| crystal | space group | system | theory | result |
|---|---|---|---|---|
| monoclinic GaAlSe3 (gallium aluminum selenide) | C2/m | sheet, 1 layer | GAM | calculated smallest direct gap 1.934 eV |
| trigonal MgHgZnS3 (magnesium mercury zinc sulfide) | P3m1 | point defect Sb_Hg (site 2 of 2), 1 in 6 | r²SCAN | lattice constant a 3.965 Å; lattice constant c 20.39 Å; mean distance from the doped site to its 4 nearest neighbours 2.659 Å; change in volume per atom 2.126 % |
| rhombohedral intermetallic Ag2CuAl4 | R3m | - | r²SCAN | density of states within about 0.4 eV of the Fermi level 0.314 states/eV per atom |
| tetragonal SrPd2P4 (strontium palladium phosphide) | I4/mmm | (100) slab, 6.9 Å film | HSE | calculated band gap 0.00 eV |